Crystal; Space group; System; Method; Surface energy [J/m^2]
hexagonal close-packed thulium; -; (20-23) facet; r2SCAN meta-GGA; 1.17
CsCl-type ScPt; -; (221) facet; r2SCAN+rVV10; 1.69
Fe-Ni compound Fe5Ni; Cmmm; (151) facet; r2SCAN meta-GGA; 2.57
barium copper phosphide BaCu4P2; R-3m; (10-17) facet; r2SCAN meta-GGA; 0.84